According to r²SCAN+rVV10, the reaction MoOCl4 → MoOCl3* + Cl* (dissociative adsorption) on uncovered Al(111) surface (cell cross-section 1.10 nm² parallel to the surface) (remark: not checked against measurements) has a reaction energy relative to the separated reactants of -3.17 eV.

According to r²SCAN on r²SCAN+rVV10 geometries, an F atom (in F2Hf; bonded to Hf; one of 2 alike) of reacted HfF4 (split into F2Hf (on O) and 2 × F (on Si)) on dried amorphous SiO2, with strained, exposed Si and 1.4 free OH per nm² (coverage 0.69 per nm²) (remark: one small patch, and a learned potential made the glass; the surface is metastable, as it has a lower form; other products may be lower) has a ground-state q_Bader(F) of -0.69 e, a Q_Bader of F (final state, incl. core-hole charge) of 0.06 e, a number of electrons gained by the adsorbate on core-hole formation from Bader analysis, which overestimates the charge transfer of 0.24 and a CLS_max − CLS_min for F 1s over like atoms (initial state) of 0.17 eV.

According to scalar-relativistic CCSD(T), an isolated Xe⁰–La⁰ atom pair (lowest-energy state found, zero impact parameter, as a function of c.m. collision energy) (remark: not checked against measurements; less sure, as one determinant describes the pair poorly) has a closest-approach distance at 100 eV of 1.380 Å and a closest-approach distance at 300 eV of 1.045 Å.

According to r²SCAN-D4//PBE0-D3(BJ), gaseous TaI2 (remark: a ground state's spin is unsure) has a quartet-to-broken-symmetry-doublet energy difference of 20.5 kJ mol⁻¹.

At the DFT (LDA) level, sphalerite-structure AlN:(Ca,Ta) with 16.7 at.% Ca and 8.33 at.% Ta relative to all cations (relaxed lattice parameters and positions (zero stress), one Al36Ca8Ta4N48 SQS, no configurational averaging) (remark: not checked against measurements) shows an a of 4.506 Å.

At the DFT-r2SCAN level, V_O in TiN(001)/m-ZrO2(010)/TiN(001) with 5.5 additional O/nm² (site in the monoclinic-phase ZrO2 film with 4 Zr bonds, 7.1 Å from the electrode's outermost plane at interface 2, 9.2×10¹³ cm⁻²) (remark: one site in one model; another charge is nearly as low) shows a defect charge state q at the Fermi level of the electrode of 1 e, a number of electrons the electrode gains from the defect, from Bader analysis of 0.36 and a shortest distance between Zr atoms across the vacancy of 3.59 Å.

At the DFT-HSE06 level, Pb on the Zr site in monoclinic zirconium oxide (No. 14) (remark: spin-orbit coupling matters here, and is left out; the host's gap may be too narrow) shows a (0/-2) thermodynamic transition level above the valence band edge of 3.05 eV and a (0/-2) thermodynamic transition level below the conduction band edge of 2.22 eV.

According to ωB97M-V//PBE0-D3(BJ), the gas-phase reaction Ti(NiPr2)(OMe)3 → TiH(OMe)3 + iPrN=CMe2 (remark: not checked against measurements) has a ΔH_rxn at 298 K of 156.4 kJ mol⁻¹, a reaction Gibbs energy, ΔrG, at T = 298 K and p = 1 bar of 100 kJ mol⁻¹, a reaction Gibbs energy, ΔrG, at T = 500 K and p = 1 bar of 59 kJ mol⁻¹ and a reaction Gibbs energy, ΔrG, at T = 700 K and p = 1 bar of 19 kJ mol⁻¹.

According to CCSD(T)//PBE0-D3(BJ), the gas-phase reaction HfMe4 + NH3 → HfMe3(NH2) + CH4 (remark: not checked against measurements; the barrier from the reactants' complex may be much higher) has a single-step enthalpy barrier at 298 K from separated reactants of 30.9 kJ mol⁻¹.

At the LAK + Boltzmann transport with a constant mean free path level, tetragonal PtHg (No. 123) (geometry optimized at the r²SCAN level) (remark: not checked against measurements) shows a three-axis-averaged transverse orbital Δρ/ρ(0) at Bℓ = 100 T nm (ℓ the mean free path) of 0.41 %, a three-axis-averaged transverse orbital Δρ/ρ(0) at Bℓ = 1000 T nm (ℓ the mean free path) of 15 %, a longitudinal orbital magnetoresistance Δρ/ρ at Bℓ = 100 T nm, averaged over three axes of 0.099 % and a longitudinal orbital magnetoresistance Δρ/ρ at Bℓ = 1000 T nm, averaged over three axes of 1.9 %.

According to transition-state theory on optB88-vdW//r²SCAN+rVV10, methanethiol adsorbed on clean (110) surface of tungsten (cell footprint 1.13 nm²) (remark: not checked against measurements) has an Arrhenius activation energy for molecular desorption (250 °C) of 1.45 eV, a 150 °C rate constant for desorption as the intact molecule, as log10(k/s⁻¹) of 0.1, a 250 °C rate constant for desorption as the intact molecule, as log10(k/s⁻¹) of 3.4, a 350 °C rate constant for desorption as the intact molecule, as log10(k/s⁻¹) of 5.6 and a 450 °C rate constant for desorption as the intact molecule, as log10(k/s⁻¹) of 7.2.

At the r²SCAN on HSE06 geometries level, a substitutional Sc impurity in c-elemental silicon (charge 0, spin 1/2, about Cs symmetry, nucleus: Si with 4 Si at 2.32 to 2.36 Å, 2.32 Å from the atom with the most spin) (remark: sensitive to the k-mesh) shows an integrated spin magnetization in the atom's Voronoi volume of 0.013 electrons.